Calculated properties

* Cd2Pb3Se2Te3 (space group Immm): DFT-PBEsol (remark: doubtful: the gap is so narrow that the bands may be crossed or inverted) calculated band gap 0.09 eV
* VGaO4 (space group I41/amd): DFT-HSE06 calculated band gap 4.66 eV
* ZnAlPSe (space group R3m): MACE-MPA-0 (machine-learned potential) volume 22.0 Å³/atom
* Mg6GeO8 (space group Fm-3m), +0.8% biaxial strain in the (001) plane: r²SCAN+rVV10 mean electron effective mass 0.37 m_e
* Al5IrFe4 (space group P4/mmm): DFT-PBEsol density of states within about 0.2 eV of the Fermi level 0.897 states/eV per atom, spin polarisation near the Fermi level -68.41 %, largest spin moment on one atom 0.762 μB
* Pt5V3 (space group P4/mmm): vdW-DF3-opt1 density of states within about 0.2 eV of the Fermi level 0.793 states/eV per atom
* HgAg2SiSe2Te2 (space group Cm), Cm site ordering, fraction of unlike pairs = 58%: PET-MAD-S 1.6 (machine-learned potential) bulk modulus 44 GPa
* LiAgCu4Ga2S8 (space group Amm2), at 15 GPa: DFT-r2SCAN volume 16.2 Å³/atom
* SnTiS2Se2 (space group Cm): r²SCAN+D3(BJ) formation energy -0.91 eV/atom
* GaCoNi2O6 (space group R3), (0001)-plane biaxial strain: +2%: DFT-PBEsol volume 9.1 Å³/atom
* In5CaO8 (space group F-43m): N12 volume 14.1 Å³/atom
* Al6GaInP8 (space group Cm): DFT-HSE06 volume 21.0 Å³/atom
* Ba2ScN4 (space group I4/mmm): TM density of states within about 0.2 eV of the Fermi level 1.027 states/eV per atom
* Hf2NbCr3N6 (space group P3m1): DFT-HSE06 density of states within about 0.4 eV of the Fermi level 0.173 states/eV per atom, spin polarisation near the Fermi level -32.14 %, largest spin moment on one atom 2.688 μB
* ZnFeHf4 (space group P4/mmm): MACE-MPA-0 (machine-learned potential) elastic constant C44 56.88 GPa, Poisson's ratio (Hill average) 0.318, longitudinal speed of sound in a polycrystal 3.767 km/s, transverse speed of sound in a polycrystal 1.944 km/s, elastic Debye temperature 245.0 K
* TaMoS4 (space group Pmmn): DFT (LDA) volume 17.5 Å³/atom
* Ti6Co5 (space group Immm): DFT-r2SCAN calculated band gap 0.00 eV
* Al4InAsPSb3 (space group P1), P1 site ordering, fraction of unlike pairs = 60%: DFT-HSE06 energy relative to the Cm order 0.428 meV/atom
* fcc Ar (space group Fm-3m): GLLB-SC (remark: doubtful) hole mass (harmonic mean over directions) 4.211 m_e
* ZnMgSe2 (space group P-6m2), +2% uniaxial deformation along [0001]: PBEsol+D3(BJ) volume 22.6 Å³/atom
* SrGe5Te6 (space group C2/m): DFT-PBEsol (remark: doubtful) mean electron effective mass 0.10 m_e
* Rh5Ca (space group P6/mmm): PET-OMat-S (machine-learned potential) lowest optical phonon at the zone centre (negative if imaginary) 13.18 cm⁻¹
* Cu2EuSi2 (space group I4/mmm), pressure: 16 GPa: PBEsol+SOC density of states within about 0.2 eV of the Fermi level 1.143 states/eV per atom, largest spin moment on one atom 6.292 μB, largest orbital moment on one atom, in size 0.559 μB
* Al2Au2Y (space group I4/mmm): PBEsol+SOC formation energy -0.77 eV/atom